We ran PBE0-D3(BJ) on the gas-phase reaction SbMe2Cl → SbMe2 + Cl and found that its d_reactant(Sb-Cl), leaving ligand is 2.370 Å, its Σ(Wiberg-Mayer bond orders) to the leaving ligand is 0.81, its inverse compliance constant of the breaking bond is 199 N/m, its total Bader charge of the departing ligand in the reactant complex is -0.59 e and its electronic bond dissociation energy without fragment relaxation is 355 kJ mol⁻¹.